Simulation summary

As1 Cu1 Ge1 Hf1 (space group No. 129)
functional: DFT (r2SCAN)
shear modulus: 75 GPa
Young modulus: 188 GPa

Nd3 O7 Ta1 (space group No. 20)
functional: the study of doping limits (r2SCAN, against HSE06's band edges)
n-type Fermi-level pinning position below the conduction band edge: 0.69 eV
E_pin(p-type) − E_VBM: 1.25 eV

Al1 C3 Zr4 (space group No. 194)
functional: DFT (r2SCAN)
mass density: 5.81 g/cm3
E_hull (compound itself excluded from the hull): 16 meV per atom
E_coh: 7.04 eV atom⁻¹
density of states at the Fermi level: 0.18 per eV per atom

antiperovskite Ce3AlN
functional: DFT (r2SCAN)
formation energy per atom: -0.9 eV atom⁻¹

CdAlSbTe (space group R3m)
functional: r2SCAN+rVV10, harmonic
softest optical mode frequency at the Γ point (r2SCAN, negative for an unstable mode): 37 1/cm
r2SCAN wavenumber of the highest optical mode at Γ excluding the non-analytical term: 305 1/cm
DFT (r2SCAN) frequency of the lowest-lying period-doubling lattice mode (imaginary taken as negative): 28 1/cm
softest unstable phonon frequency calculated with the r2SCAN functional (negative, or 0 if there is none): 0 1/cm
highest frequency in the r²SCAN phonon dispersion: 322 1/cm
phonon DOS centroid (r2SCAN): 149 1/cm

TaRhGe (space group Pnma)
functional: DFT (r2SCAN)
mass density: 12.95 g/cm3
E_hull (compound itself excluded from the hull): 31 meV per atom
E_coh: 6.32 eV atom⁻¹
density of states at the Fermi level: 0.17 per eV per atom

Al36 C1 P36 (space group No. 156), spin-paired calculation
functional: DFT (r2SCAN)
mass density: 2.99 g/cm3
E_coh: 3.94 eV atom⁻¹
density of states at the Fermi level: 0.139 per eV per atom

Mo1 O6 Sc2 (space group No. 136), temperature: 300, carriers: electrons, doping: 19
functional: DFT (r2SCAN)
best-to-worst-axis S²σ ratio at room temperature from AMSET, at the electron concentration that maximizes the best-axis S²σ: 1.9
maximum n-type thermoelectric figure of merit at room temperature for an assumed κL: 0.40
deformation potential constant E1 for electrons: 1.1 eV
AMSET input high-frequency relative permittivity: 5.7
ε_static as supplied to AMSET: 52.1

Co1 Ho1 Si2 (space group No. 63)
functional: DFT (r2SCAN)
mass density: 7.33 g/cm3
E_hull (compound itself excluded from the hull): -2 meV per atom
density of states at the Fermi level: 0.44 per eV per atom

Cd1 N2 Si1 (space group No. 33)
functional: DFT (r2SCAN)
mass density: 5.90 g/cm3
E_hull (compound itself excluded from the hull): 17 meV per atom
E_coh: 4.56 eV atom⁻¹

Ba8 O32 Sr7 Zr1 (space group No. 1)
functional: hybrid DFT (HSE06)
calculated smallest direct gap: 2.69 eV

Be15VO16 (space group P1), (101) surface
functional: DFT (r2SCAN)
remark: may be polar
E_surf: 1.2 J/m2

rock-salt manganous oxide (space group No. 225)
functional: hybrid DFT (HSE06)
total magnetic moment per atom: 0.0 μB per atom

B4 Mn2 W1(112) slab (space group No. 71)
functional: DFT (r2SCAN)
Ead (intact H2, r2SCAN): -0.44 eV

ordered AgGa0.9375Al0.0625Se1.5S0.5(1-11) slab (space group No. 1)
functional: DFT (r2SCAN)
remark: perhaps lowered by a distortion
E_surf: 0.5 J/m2

orthorhombic potassium tetrathioantimonate
functional: r2SCAN+rVV10
formation energy per atom: -1.1 eV atom⁻¹

La4 N4 Sc1 (space group No. 87)
functional: DFT (r2SCAN)
bulk modulus B0: 84 GPa

Ca23 Hf4 O32 Sn1 (space group No. 38)
functional: r2SCAN0
calculated energy gap: 4.6 eV

silver indium disulfide (space group No. 33), hydrogen at an interstitial site (H_i)
functional: the study of a defect (r2SCAN, against HSE06's band edges)
defect formation enthalpy at mid-gap EF under the growth conditions most favourable to the defect: 0.97 eV

Sr2Pd3 (space group Cmce), (010) surface
functional: DFT (r2SCAN)
remark: on (010), next to Pd and Sr
r2SCAN activation energy for dissociation of adsorbed N2: 3.10 eV
r2SCAN activation energy for N2 dissociation from the gas phase: 2.76 eV
adsorption energy ΔE_ads of N2 dissociated into neighboring fragments, calculated with r2SCAN: 2.22 eV
N2 dissociation TS energy (r2SCAN): 2.762 eV

Nb2NiS5 (space group Cmcm)
functional: r2SCAN+rVV10
formation energy per atom: -1.0 eV atom⁻¹

Ag1 Ca2 Cu2 (space group No. 65)
functional: DFT (r2SCAN)
total magnetic moment per atom: 0.0 μB per atom

wurtz-kesterite CZSiS
functional: r2SCAN, without spin-orbit coupling, over all directions
me*: 0.25 m₀

Cu7Ti10S20 (space group Cm)
functional: r2SCAN+rVV10
mass density: 4.08 g/cm3
E_hull (compound itself excluded from the hull): 52 meV per atom
E_coh: 5.02 eV atom⁻¹
density of states at the Fermi level: 0.45 per eV per atom
observed: Cu0.70TiS2 (alloy, AgCrSe2 (h.t.) type, R-3m): density 4.04 g/cm³